Simulation summary

Task: estimate the rev-vdW-DF2 result for the I-transfer step from adsorbed MoO2I2 to the Mo(111) surface, MoO2I2* → MoO2I* + I* (remark: it probably has a faster way to split).
Answer: Mo-I distance in the transition state (breaking bond) 4.34 Å, magnitude of the transition state's imaginary frequency (rigid slab) 37 cm-1, net Bader charge on the adsorbate in the transition state -2.00 e and zero-point correction to the forward barrier 0.00 eV